DFT results

* reconstructed amorphous Si3N4 with NH2 and NH, plus 0.9 HCl per nm², recoil ejection of SiCl from the surface, kick along the outward normal to the group SiCl as a whole, which has 3 Si-N bonds to the surface and whose Si lies 2.31 Å below the highest atom, 1.16 nm² cell at 0 K: RPBE on r²SCAN geometries (remark: not checked against measurements; a learned potential made the glass) energy to remove a neutral SiCl fragment to infinity without any relaxation 10.96 eV
* H-passivated Si(100)-2×1 (one H on every dimer atom) after an uptake of 2.5 HF/nm², recoil ejection of F from the surface, kick along the outward normal to the F atom, which has 1 F-Si bond to the surface and is outermost, 1.18 nm² cell at 0 K: HSE06 on r²SCAN geometries (remark: the same calculation in r2SCAN missed its lab check on differences between elements' cohesive energies) E_removal (neutral F to infinite separation, unrelaxed) 6.50 eV
* H/Mo(110) at a coverage of 1.2 atoms/nm², recoil ejection of H from the surface, kick along the outward normal to the H atom, which has 3 H-Mo bonds to the surface and is outermost, 0.84 nm² cell at 0 K: r2SCAN (remark: this method missed its lab check on differences between elements' cohesive energies) E_removal (neutral H to infinite separation, unrelaxed) 3.15 eV
* aminated monoclinic HfO2(001), with 3.8 bridging NH2 and 3.8 bridging OH per nm², then modified (added HCl: 0.9 per nm²), recoil ejection of Cl from the surface, kick along the outward normal to the Cl atom, which has 1 Cl-Hf bond to the surface and lies 0.25 Å below the highest atom, 1.06 nm² cell at 0 K: r2SCAN (remark: not checked against measurements) E_removal (neutral Cl to infinite separation, unrelaxed) 5.56 eV
* Cl/W(110) at a coverage of 4.7 atoms/nm², recoil ejection of WCl2 from the surface, kick along the outward normal to the group WCl2 as a whole with ligands that it shared with its neighbours, which has 10 W-W and 4 Cl-W bonds to the surface and whose W lies 1.83 Å below the highest atom, 0.85 nm² cell at 0 K: r2SCAN (remark: this method missed its lab check on differences between elements' cohesive energies) energy to remove a neutral WCl2 fragment to infinity without any relaxation 12.25 eV
* initially bare Ge(100), with buckled dimers (p(2×2)), then modified (added HCl: 3.1 per nm²), recoil ejection of Cl from the surface, kick along the outward normal to the Cl atom, which has 1 Cl-Ge bond to the surface and is outermost, 1.28 nm² cell at 0 K: PBEsol on r²SCAN geometries (remark: the same calculation in r2SCAN missed its lab check on differences between elements' cohesive energies) E_removal (neutral Cl to infinite separation, unrelaxed) 3.88 eV
* fluorinated anatase TiO2(001), with 4.7 terminal F per nm², recoil ejection of O from the surface, kick along the outward normal to the O atom, which has 3 O-Ti bonds to the surface and lies 1.90 Å below the highest atom, 1.28 nm² cell at 0 K: HSE06 on r²SCAN geometries (remark: not checked against measurements) E_removal (neutral O to infinite separation, unrelaxed) 8.31 eV